At the DFT (LDA) level, Y3Ir2Pd in P4/mmm shows a ΔH_f of -0.9 eV per atom.
At the OFR2 level, Ba2SrAl2As4 in C2/m shows a ΔH_f of -1.1 eV per atom.
At the DFT (PBEsol) level, VMnIrNi in Pmmm (remark: doubtful) shows a ΔH_f of -0.3 eV per atom.
According to r2SCAN+D3(BJ)-ATM, Ba2AlTaO6 (barium aluminum tantalate) in Fm-3m has a ΔH_f of -3.3 eV per atom.
At the DFT (PBEsol) level, MoNi2 in P6/mmm shows a ΔH_f of -0.1 eV per atom.
At the DFT (r2SCAN) level, Cd2Mg4S5Se in R3m shows a ΔH_f of -1.4 eV per atom.
At the r2SCAN+D3(BJ) level, RbScPH in P6_3mc (remark: doubtful: it includes the strain energy of another functional's geometry) shows a ΔH_f of -0.8 eV per atom.
At the PET-OMAD-S (machine-learned potential) level, InGaAl2P4 in P-4m2 shows a ΔH_f of -0.4 eV per atom.
According to PET-OMAD-S (machine-learned potential), Hf2PdCu3 in P4mm has a ΔH_f of -0.3 eV per atom.
According to MACE-MPA-0 (machine-learned potential), Au2In2Sb in P-3m1 has a ΔH_f of -0.1 eV per atom.
At the DFT (LDA) level, InAl7N5AsP2 in Pm shows a ΔH_f of -0.9 eV per atom.
According to DFT (r2SCAN), CsRbCd2As2 in P-3m1 has a ΔH_f of -0.5 eV per atom.